{"compound": "CaTiO", "space_group": "P-3m1", "method": "DFT (r2SCAN)", "ΔH_f [eV atom⁻¹]": -1.78}
{"compound": "Sc₂Mg₃Co₃", "space_group": "R3̄m", "method": "DFT (r2SCAN)", "mass per unit volume [g/cm³]": 3.99, "energy above the convex hull of competing phases [meV per atom]": 135, "E_coh per atom [eV atom⁻¹]": 3.46, "electronic density of states at the Fermi level N(E_F) [per eV per atom]": 0.50}
{"compound": "Cu₂SiSeO₆", "space_group": "Immm", "method": "r²SCAN+rVV10", "theoretical bandgap [eV]": 0.00}
{"compound": "CuAu-ordered copper aluminum sulfide", "system": "without spin polarization", "method": "r²SCAN+rVV10", "mass per unit volume [g/cm³]": 3.54, "E_coh per atom [eV atom⁻¹]": 4.46, "measured": "CuAlS2 (chalcopyrite, I-42d): density 3.47 g/cm³"}
{"compound": "Nb2Fe", "space_group": "Imma", "method": "DFT (r2SCAN)", "atomic volume [Å³ per atom]": 15.8}
{"compound": "(100)-oriented SrLa₃Y₃HfO₁₂ surface", "space_group": "P1", "method": "DFT (r2SCAN)", "surface energy [J m-2]": 1.19}
{"compound": "Mn4Si2B", "space_group": "I4/mmm", "system": "(101) surface", "method": "DFT (r2SCAN)", "surface energy [J m-2]": 1.30}
{"compound": "KMnSb", "space_group": "P4/nmm", "method": "r²SCAN+rVV10", "modulus of elasticity in shear [GPa]": 17, "E [GPa]": 43}
{"compound": "vanadium(V) oxide arsenate", "space_group": "P1", "method": "DFT (r2SCAN)", "mass per unit volume [g/cm³]": 2.77, "E_coh per atom [eV atom⁻¹]": 4.68}
{"compound": "Cu₂Hg₂SiSe₅", "space_group": "P4̄", "system": "without spin polarization", "method": "r²SCAN+rVV10", "atomic volume [Å³ per atom]": 23.4}
{"compound": "In₂Ge₃N₄", "space_group": "P2₁/m", "method": "DFT (r2SCAN)", "mass per unit volume [g/cm³]": 6.08, "energy above the convex hull of competing phases [meV per atom]": 30, "E_coh per atom [eV atom⁻¹]": 4.05, "electronic density of states at the Fermi level N(E_F) [per eV per atom]": 0.10}
{"compound": "Ti5Co8Rh2In5", "space_group": "I4/mmm", "method": "DFT (r2SCAN)", "atomic volume [Å³ per atom]": 14.3}
{"compound": "(102̄)-oriented lithium tetraiodogallate surface", "space_group": "P2₁/c", "method": "r²SCAN+rVV10", "surface energy [J m-2]": 0.15}
{"compound": "La₂ScN₃", "space_group": "C2/m", "method": "DFT (r2SCAN)", "mass per unit volume [g/cm³]": 6.30, "energy above the convex hull of competing phases [meV per atom]": 81, "E_coh per atom [eV atom⁻¹]": 6.04}
{"compound": "ZrTi₃CrMn₃Fe₄", "space_group": "R3m", "system": "u: 5.6, double counting: fixed, bands: pbesol, kelvin: 600", "method": "PBEsol+DMFT at 600 K with U = 5.6 eV and a fixed double counting", "minimum of the magnetic-ion character at the VBM and at the CBM (DMFT, 0 if gapless or if the gap is set by a wide band) [%]": 0.00}
{"compound": "La2Co4Al", "space_group": "P-6m2", "method": "DFT (r2SCAN)", "theoretical bandgap [eV]": 0.00}
{"compound": "Ba2Sr2MnFeTa2O12", "space_group": "P-4m2", "method": "DFT (r2SCAN)", "theoretical bandgap [eV]": 0.08}
{"compound": "KSrRhNbO₆", "space_group": "Fdd2", "system": "double counting: following, bands: pbesol, kelvin: 600", "method": "PBEsol+DMFT at 600 K, paramagnetic", "E_g (DMFT, paramagnetic) [eV]": 0.0, "mass enhancement m*/m from DFT+DMFT": 1.70, "γ_DMFT per f.u. [mJ/(mol K²)]": 30.9, "largest screened local moment along one axis from paramagnetic DMFT [Bohr magnetons]": 0.53, "largest equal-time local moment along one axis in DMFT [Bohr magnetons]": 1.39}
{"compound": "Pt₂MoO₇", "space_group": "P1̄", "method": "DFT (r2SCAN)", "atomic volume [Å³ per atom]": 11.0}
{"compound": "Ti2Mn3Ga", "space_group": "P63/mmc", "system": "double counting: fixed, bands: pbesol, kelvin: 600", "method": "PBEsol+DMFT at 600 K with a fixed double counting", "minimum of the magnetic-ion character at the VBM and at the CBM (DMFT, 0 if gapless or if the gap is set by a wide band) [%]": 0.00}
{"compound": "chromium orthovanadate", "space_group": "Pmn2₁", "method": "a test of r²SCAN+U's magnetic order (no splitting calculated)", "remark": "not an altermagnet", "HSE06 mean altermagnetic band splitting [eV]": 0.000}
{"compound": "foordite (tin niobate)", "method": "DFT (r2SCAN)", "incompressibility [GPa]": 112}
{"compound": "ScSb₃Te₆", "space_group": "R3̄m", "method": "r²SCAN+rVV10", "net magnetization [μB/atom]": 0.00}
{"compound": "MnAuGa", "space_group": "P63/mmc", "method": "DFT (r2SCAN)", "max. atomic moment [Bohr magnetons]": 4.17, "saturation magnetisation μ_0M_s [T]": 0.00, "magnitude of the spin polarisation of the Fermi-level density of states [%]": 0.00, "energy of the lowest non-ferromagnetic order relative to the ferromagnetic state [meV per magnetic atom]": -32}